DFT results

1. product-complex minimum on the gas-phase potential energy surface for Si(OCH3)3(CH2CH2CH3) + HOSiH2OSiH2OH → Si(OCH3)2(CH2CH2CH3)(OSiH2OSiH2OH) + CH3OH, singlet; second reactant: a molecular model of a pair of neighbouring silanols; surface modeled: silica: ωB97X-D3(BJ) S − ΣS(free reactants) at 298 K, 1 bar -195.8 J/(mol K), Hirshfeld charge of the first reactant fragment 0.15 e
2. cation–anion codoped Pca2₁ ZrO2 (Sc on 3.12% of cation sites, F on 1.56% of anion sites), unstressed, one Zr31ScO63F SQS, uniform polarization inversion, polar → tetragonal → reversed polar: r²SCAN+rVV10 (remark: not checked against measurements) polarization switching barrier 44.1 meV per formula unit, ΔE between final and initial polarization states, E_final − E_initial, with dopants kept on their original sites 3.9 meV per formula unit, Ps = ΔP/2 along the c axis 52.3 μC/cm²
3. hydroxylated monoclinic HfO2(-111), with 2.3 terminal OH and 2.3 bridging OH per nm², Hf atom (in C10H10ClHf; bonded to 10 C and Cl, and to O of the surface) of the adsorbed product of the step O-H* + HfCp2Cl2 → O-Hf(C5H5)2Cl* + HCl, coverage 0.76 per nm²: r²SCAN+rVV10 (remark: the product may have lower forms) shortest Hf–C bond length 2.49 Å, largest bonded Hf–C distance 2.55 Å, d(Hf–Cl) 2.50 Å, r(Hf_ads–O_surf) 1.92 Å, height along the surface normal, measured from the adsorbate-free slab's topmost heavy atom 1.8 Å
4. otherwise hydrogen-covered silicon (110) surface, reaction SiH2CH3* → SiH* + CH4(g) (elimination from an adsorbed fragment; the group's CH3 leaves with one of its own H atoms) at two bonded surface atoms (Ge-SiH2CH3 and Ge-H), surface cell area 1.25 nm²: transition-state theory on ωB97M-V//r²SCAN+rVV10 with a CCSD(T) cluster correction (remark: not checked against measurements) log10 of the rate coefficient in s⁻¹ for crossing the barrier from the path's starting point at 400 °C -8.1, log10 of the rate coefficient in s⁻¹ for crossing the barrier from the path's starting point at 600 °C -3.1, log10 of the rate coefficient in s⁻¹ for crossing the barrier from the path's starting point at 800 °C 0.0, log10 of the rate coefficient in s⁻¹ for crossing the barrier from the path's starting point at 1000 °C 2.2